{"formula": "the reaction CH3C(CH)O* → CH3CCH* + O* on Al/Rh-terminated RhAl(110)", "xc": "harmonic transition-state theory on r²SCAN+rVV10//rev-vdW-DF2", "remark": "the same calculation in rev-vdW-DF2 missed its lab check on barriers", "200 °C forward rate constant, log10(k/s⁻¹)": 3.9, "300 °C forward rate constant, log10(k/s⁻¹)": 5.5, "400 °C forward rate constant, log10(k/s⁻¹)": 6.6, "log10(k_rev/s⁻¹) at 300 °C, per site at unit coverages": -0.6}
{"formula": "reaction Mo(C6H6)2* + O* → Mo(cyclo[CCHCHCHCHCH])(C6H6)* + OH* on Mo(321)", "xc": "harmonic transition-state theory on RPBE//rev-vdW-DF2", "log10(k_f/s⁻¹) at 200 °C, per site at unit coverages": -8.0, "log10(k_f/s⁻¹) at 300 °C, per site at unit coverages": -4.6, "log10(k_f/s⁻¹) at 400 °C, per site at unit coverages": -2.1, "log10(k_rev/s⁻¹) at 300 °C, per site at unit coverages": -10.1}
{"formula": "CoCl2(a) + H(a) → CoCl(a) + HCl(a) on CoSi2(111) (Si-terminated)", "xc": "harmonic transition-state theory on optB88-vdW//rev-vdW-DF2", "remark": "the same calculation in rev-vdW-DF2 missed its lab check on barriers; the saddle is only one stage's, and another may be higher; DFT didn't follow the whole path", "log10(k_f/s⁻¹) at 200 °C, per site at unit coverages": 2.5, "log10(k_f/s⁻¹) at 300 °C, per site at unit coverages": 4.5, "log10(k_f/s⁻¹) at 400 °C, per site at unit coverages": 5.9, "log10(k_rev/s⁻¹) at 300 °C, per site at unit coverages": 11.6}
{"formula": "the reaction Ni(CO)2* → Ni(CO)* + CO* on Ni(111)", "xc": "harmonic transition-state theory on rev-vdW-DF2", "remark": "this method missed its lab check on barriers", "200 °C forward rate constant, log10(k/s⁻¹)": 9.8, "300 °C forward rate constant, log10(k/s⁻¹)": 10.3, "400 °C forward rate constant, log10(k/s⁻¹)": 10.6, "log10(k_rev/s⁻¹) at 300 °C, per site at unit coverages": 11.2}
{"formula": "dissociation of adsorbed CHCHCHCCHCO into adsorbed CCHCHCCHCO and H on Ir(111)", "xc": "harmonic transition-state theory on rev-vdW-DF2", "remark": "this method missed its lab check on barriers", "200 °C forward rate constant, log10(k/s⁻¹)": 9.4, "300 °C forward rate constant, log10(k/s⁻¹)": 10.2, "400 °C forward rate constant, log10(k/s⁻¹)": 10.8, "log10(k_rev/s⁻¹) at 300 °C, per site at unit coverages": 8.7}
{"formula": "reaction Ru(tmm)* → Ru* + tmm* on Ru(10-15)", "case": "tmm: trimethylenemethane", "xc": "harmonic transition-state theory on RPBE//rev-vdW-DF2", "remark": "the saddle is mainly another motion than the bond's breaking", "200 °C forward rate constant, log10(k/s⁻¹)": 7.4, "300 °C forward rate constant, log10(k/s⁻¹)": 8.3, "400 °C forward rate constant, log10(k/s⁻¹)": 9.0, "log10(k_rev/s⁻¹) at 300 °C, per site at unit coverages": 9.2}
{"formula": "Mo–Cl bond cleavage in adsorbed MoCl, leaving Mo* and Cl*, on tetragonal MoSi2(112) with Si termination", "xc": "harmonic transition-state theory on optB88-vdW//rev-vdW-DF2", "remark": "the same calculation in rev-vdW-DF2 missed its lab check on barriers", "200 °C forward rate constant, log10(k/s⁻¹)": 1.0, "300 °C forward rate constant, log10(k/s⁻¹)": 2.9, "400 °C forward rate constant, log10(k/s⁻¹)": 4.3, "log10(k_rev/s⁻¹) at 300 °C, per site at unit coverages": 8.7}
{"formula": "*HCO → *CH + *O on Al3Ti(110) (Al-terminated)", "xc": "harmonic transition-state theory on RPBE//rev-vdW-DF2", "200 °C forward rate constant, log10(k/s⁻¹)": 11.6, "300 °C forward rate constant, log10(k/s⁻¹)": 11.8, "400 °C forward rate constant, log10(k/s⁻¹)": 12.0, "log10(k_rev/s⁻¹) at 300 °C, per site at unit coverages": -3.9}
{"formula": "dissociation of adsorbed CH3CH2C into adsorbed CH3CHC and H on the Co/Si-terminated CoSi(100) surface", "xc": "harmonic transition-state theory on r²SCAN+rVV10//rev-vdW-DF2", "remark": "the same calculation in rev-vdW-DF2 missed its lab check on barriers; the slab's lower magnetic state isn't used", "200 °C forward rate constant, log10(k/s⁻¹)": 6.0, "300 °C forward rate constant, log10(k/s⁻¹)": 7.3, "400 °C forward rate constant, log10(k/s⁻¹)": 8.2, "log10(k_rev/s⁻¹) at 300 °C, per site at unit coverages": 10.0}
{"formula": "reaction Al(N(CH3)2)2(Cp)* → Al(N(CH3)2)(Cp)* + N(CH3)2* on Al-terminated RuAl(100)", "xc": "harmonic transition-state theory on rev-vdW-DF2", "remark": "this method missed its lab check on barriers", "200 °C forward rate constant, log10(k/s⁻¹)": 4.7, "300 °C forward rate constant, log10(k/s⁻¹)": 6.2, "400 °C forward rate constant, log10(k/s⁻¹)": 7.3, "log10(k_rev/s⁻¹) at 300 °C, per site at unit coverages": 9.9, "log10 of the reactive sticking probability at 300 °C": 0.0}
{"formula": "*Al(CH3)I → *Al(CH3) + *I on Al3Ta(110) (Al-terminated)", "xc": "harmonic transition-state theory on r²SCAN+rVV10//rev-vdW-DF2", "remark": "the same calculation in rev-vdW-DF2 missed its lab check on barriers; the saddle has no imaginary mode on a rigid slab", "200 °C forward rate constant, log10(k/s⁻¹)": 9.4, "300 °C forward rate constant, log10(k/s⁻¹)": 9.9, "400 °C forward rate constant, log10(k/s⁻¹)": 10.3, "log10(k_rev/s⁻¹) at 300 °C, per site at unit coverages": 12.6}
{"formula": "B2* → 2 B* on Ni/Si-terminated NiSi(111)", "xc": "harmonic transition-state theory on rev-vdW-DF2", "remark": "this method missed its lab check on barriers; the saddle has no imaginary mode on a rigid slab; the barrier may be too low, as DFT didn't follow the whole path", "200 °C forward rate constant, log10(k/s⁻¹)": 7.6, "300 °C forward rate constant, log10(k/s⁻¹)": 8.5, "400 °C forward rate constant, log10(k/s⁻¹)": 9.1, "log10(k_rev/s⁻¹) at 300 °C, per site at unit coverages": 3.0}